Calculated properties

Formula	Space group	System	Functional	Remark	Result
AlGa3P2Sb2	Pm	-	DFT-r2SCAN	-	volume per atom 24.3 Å³ per atom
Nb₃AsP₂	Fdd2, #43	-	MACE-MPA-0 (machine-learned potential)	-	lowest optical-branch frequency at the BZ center (negative for an imaginary mode) 117.0 cm^-1
ZnW₂Cu₁₂	C2/m, #12	-	DFT-PBEsol	-	D(E) averaged from about 0.4 eV below to about 0.4 eV above EF 0.424 states/eV per atom; excess enthalpy over a mechanical mixture of R-3m WCu₄ and R-3m ZnCu₄ 8.221 meV atom⁻¹
Ti₆CoS₂	P-62m, #189	(10-10) surface plane, 17.3 Å film	vdW-DF-cx	doubtful: it includes the strain energy of another functional's geometry	surface energy γ 1.89 J m⁻²